Simulation summary

AgTaO3 (space group Pm-3m), -3% biaxial strain in the (001) plane, other dimensions held by GGA-PBE → computed smallest direct gap 2.182 eV